Crystal, Symmetry, Case, Theory, Electron effective mass m* [mₑ]
HfZrO4, I41/a, +1% biaxial strain in the (001) plane, DFT (PBE), 0.82
Cd5S4Se, R3m, -, DFT (PBEsol), 0.09
Mg2SnZnO4, "I4mm, No. 107", -, AM05, 0.31
PbCd2SeTe2, "Imm2, No. 44", -, r2SCAN meta-GGA, 0.35
WMoS2Se2, -, "sheet, +1.5% biaxial strain in its plane", GFN1-xTB (tight binding), 0.49
ScBiO2S, "I4mm, No. 107", -, revPBE, 0.45
Cu2InGaO4, "C2/m, No. 12", at 7.5 GPa, mBJ, 0.57
Sn3Se4S2, -, "two-dimensional structure, uniaxial ΔL/L0 = -2% along the in-plane direction orthogonal to a shortest lattice vector", r2SCAN meta-GGA, 0.34